First-principles data

an orthorhombic CaPdIn<sub>2</sub>(001) slab in Cmcm, no. 63 (t<sub>film</sub> = 15.5 Å) was studied in HSE06 hybrid DFT, where its calculated E<sub>g</sub> equals 0.00 eV. Within DFT (PBEsol), a nanosheet of monoclinic TaMoSe<sub>4</sub> in Cm, no. 8 (layer count 1) is found to have an E<sub>vac</sub> − E<sub>VBM</sub> of 5.43 eV. a tetragonal IrRhCoAl<sub>3</sub>(110) slab in P4mm, no. 99 (t<sub>film</sub> = 4.2 Å) was studied in DFT-LDA, where its work function φ equals 4.92 eV. a hexagonal YbHgSn(11-20) slab in P6<sub>3</sub>mc, no. 186 (t<sub>film</sub> = 9.6 Å) was studied in HSEsol (remark: doubtful: it includes the strain energy of another functional's geometry), where its surface energy σ equals 0.97 J m-2. Within r2SCAN meta-GGA, O-site P (next to 1 W) in h-WO<sub>3</sub> in P6<sub>3</sub>/mcm, no. 193 (substitution level 1/18) is found to have a unit-cell edge length a of 7.610 Å, a c lattice constant of 7.459 Å, a mean shortest interatomic distance from the doping site of 2.471 Å and a per-atom volume change ΔV/V<sub>0</sub> of 5.347 %. Within r2SCAN meta-GGA, the (100) surface of LaMn2SiN in Cmcm (3.8 Å film) (remark: not the ground state; doubtful) is found to have a work function φ of 3.07 eV. Within DFT (PBEsol), a thin (101)-oriented layer of V<sub>2</sub>Fe<sub>3</sub>Al (~11 Å thick ({310} of the parent cubic lattice)) is found to have a calculated E<sub>g</sub> of 0.00 eV. Within HSE12, a neutral Ca vacancy in CaRhAsF in P4/nmm (32-atom cell) is found to have a N(E) within ~0.4 eV of E<sub>F</sub> of 0.227 states/eV per atom. Within r2SCAN meta-GGA, MgTi4Rh5 in P4/mmm is found to have an E<sub>f</sub> of -0.81 eV atom⁻¹. Li substituting for Mg in Ca4MgAu in F-43m (1 in 4) was studied in r2SCAN meta-GGA, where its N(E) within ~0.4 eV of E<sub>F</sub> equals 0.859 states/eV per atom. a cubic CaLaZnIn(110) slab in F-43m, no. 216 (t<sub>film</sub> = 5.3 Å) was studied in r2SCAN+SOC, where its N(E) within ~0.2 eV of E<sub>F</sub> equals 0.535 states/eV per atom. Within HSE06 hybrid DFT, a trigonal TiMo<sub>3</sub>Ga<sub>2</sub>C<sub>2</sub>(11-20) slab in P3m1, no. 156 (t<sub>film</sub> = 6.1 Å) is found to have a work function φ of 3.76 eV.